Computed values

CaMnSb2 in P4/nmm, (101) surface, 7.9 Å film
functional: PBEsol
remark: not the ground state
surface energy: 0.59 J m⁻²

GaRhY(010) in Pnma, no. 62, 4.3 Å thick film
functional: PET-OMAD-S (machine-learned potential)
surface energy: 1.35 J m⁻²